DFT results

[r²SCAN] K-Pt-Pb compound KPt3Pb4 [R-3m, rhombohedral]: total magnetic moment per atom = 0.0 μ_B/atom
[r²SCAN] PaGeS [P4/nmm, tetragonal] (remark: the magnetic order is undecided): total magnetic moment per atom = 0.0 μ_B/atom
[r2SCAN+rVV10] BeIn2Te4 [I-42m]: total magnetic moment per atom = 0.0 μ_B/atom
[r²SCAN] RuP (ruthenium phosphide) [F-43m, cubic]: total magnetic moment per atom = 0.0 μ_B/atom
[r²SCAN] Sr-Ag compound SrAg2 [P6/mmm, hexagonal]: total magnetic moment per atom = 0.0 μ_B/atom
[r2SCAN+rVV10] Li4TiCuP3 [Imm2]: total magnetic moment per atom = 0.0 μ_B/atom
[r²SCAN] ZnTi2SnO6 (zinc titanium tin oxide) [P-3, trigonal]: total magnetic moment per atom = 0.0 μ_B/atom
[r2SCAN+rVV10] MgAl2Se4 (magnesium aluminum selenide) [R-3m, rhombohedral]: total magnetic moment per atom = 0.0 μ_B/atom
[r²SCAN] Pb2InTaO6 (lead indium tantalum oxide) [R3, rhombohedral]: total magnetic moment per atom = 0.0 μ_B/atom
[r2SCAN+rVV10] Sr3Ge2N2 [P21/m]: total magnetic moment per atom = 0.0 μ_B/atom
[HSE06] zinc-blende GaSb [F-43m, cubic]: total magnetic moment per atom = 0.0 μ_B/atom
[optB86b-vdW] Cu2SnBr6 [R-3]: total magnetic moment per atom = 0.0 μ_B/atom
[PBEsol] Li17Nb3Rh2Te8 (lithium niobium rhodium telluride) [P4/nmm, tetragonal]: total magnetic moment per atom = 0.0 μ_B/atom
[r²SCAN] LiPtO2 [Pmmm]: total magnetic moment per atom = 0.0 μ_B/atom
[optB86b-vdW] TaNbSe [P4/nmm]: total magnetic moment per atom = 0.0 μ_B/atom
[r2SCAN+D4] Li2BiSeBr3 [P3m1]: total magnetic moment per atom = 0.0 μ_B/atom
[r2SCAN+rVV10] Li4Mg3In4Cl14 (lithium magnesium indium chloride) [Cmmm, orthorhombic]: total magnetic moment per atom = 0.0 μ_B/atom
[r2SCAN+rVV10] KOH·H2O [Cm, monoclinic]: total magnetic moment per atom = 0.0 μ_B/atom
[r2SCAN+U] MnNiPo2O6 [R3, rhombohedral]: total magnetic moment per atom = 0.3 μ_B/atom
[r²SCAN] Pd3HgPbSe2 (palladium mercury lead selenide) [R-3m, rhombohedral]: total magnetic moment per atom = 0.0 μ_B/atom
[HSE06] GaAlO3 [R-3]: total magnetic moment per atom = 0.0 μ_B/atom
[rev-vdW-DF2] TaO2I [Cmcm, orthorhombic]: total magnetic moment per atom = 0.0 μ_B/atom
[r²SCAN] Fe4ZnB4 (iron zinc boride) [Pmmn, orthorhombic]: total magnetic moment per atom = 0.8 μ_B/atom
[r2SCAN+D4] MoO3·H2O [Cc, monoclinic]: total magnetic moment per atom = 0.0 μ_B/atom
[r²SCAN] LiSrLaH6 [F-43m]: total magnetic moment per atom = 0.0 μ_B/atom
[r2SCAN+rVV10] chalcopyrite AlCuTe2: total magnetic moment per atom = 0.0 μ_B/atom
[r²SCAN] MgGa3Ge (magnesium gallium germanide) [P4/nmm, tetragonal]: total magnetic moment per atom = 0.0 μ_B/atom
[r2SCAN+rVV10] Sr-Sn compound Sr2Sn [Pnma, orthorhombic]: total magnetic moment per atom = 0.0 μ_B/atom
[r2SCAN+rVV10] RaPb2Cl6 [P-3m1]: total magnetic moment per atom = 0.0 μ_B/atom
[r2SCAN+rVV10] Be2ZrN2 [P63/mmc]: total magnetic moment per atom = 0.0 μ_B/atom
[r²SCAN] BaSb2Po5 [P4/mmm, tetragonal]: total magnetic moment per atom = 0.0 μ_B/atom
[r²SCAN] NiCuAl2Si2 [R-3m]: total magnetic moment per atom = 0.0 μ_B/atom